{"formula": "LaAuZn", "sg": "P-6m2", "xc": "r2SCAN meta-GGA", "occupation n_5d per La atom": 2.5, "occupied La 5d band center relative to the Fermi level [eV]": -2.33, "occupation n_4f per La atom": 0.2, "occupied La 4f band center relative to the Fermi level [eV]": -1.73, "occupation n_5d per Au atom": 9.6, "occupied Au 5d band center relative to the Fermi level [eV]": -4.93}